We ran DFT-r2SCAN on monoclinic Co5Pd2Ni5 in #12 (-1% biaxial strain in the (010) plane) and found that its longest distance from Ni to its first shell of neighbours is 2.635 Å and its strain normal to the (010) plane is 1.161 %.

We ran DFT-r2SCAN on monoclinic Rh4Ni3 in #8 (at 5 GPa) and found that its longest distance from Ni to its first shell of neighbours is 2.676 Å and its change in volume is -1.997 %.